PBEsol ΔSCF on r2SCAN+rVV10 geometries predicts that an N atom (bonded to 2 C and Hf, and to Si of the surface; one of 2 alike) of intact adsorbed HfCp(NMe2)3 on surface of dried amorphous SiO2, with exposed Si atoms under strain and 1.4 free OH per square nanometre (θ = 0.69 nm⁻²) (remark: not checked against measurements; one small patch, and a learned potential made the glass; the surface is metastable, as it has a lower form; partly dissociated, with a bond stretched by over 18%) has a N 1s BE shift with respect to N attached to 2 C and one Hf in the free CpHf(NMe2)3 molecule of 1.90 eV.